DFT results

compound & case & theory & remark & atomic charge of the reacting Si atom at the transition state from Bader analysis [e] & atomic charge of the reacting H atom at the transition state from Bader analysis [e] \\
\hline
amorphous SiO$_{2}$ slab with an areal density of 4.1 OH per nm² & etch step (*O)3Si(OH) + H2O(g) → (*O)2Si(OH)2 + *OH (H2O breaking the Si-O back bond), initial d(Si–O) = 1.60, 1.63, 1.64, 1.64 Å at one Si site, 1.45 nm² supercell & r2SCAN+rVV10 & one patch of a glass that a learned potential made; one site of one small amorphous model; the surface is metastable, as it has a lower form & 3.32 & 0.65 \\